DFT results

Calculations on K2ReN3 in Cmcm with r²SCAN+rVV10 yield a volume of 16 Å3/atom. Calculations on NaMnSbO3 in P-1 with r²SCAN+U yield a formation energy per atom of -1.7 eV per atom. With r2SCAN, we obtain for RhRuTcO6 in P42nm a B_0 of 262 GPa. With r2SCAN, we obtain for Ac4Ni3O9 in I4mm a magnetic moment per atom of 0.0 Bohr magnetons per atom.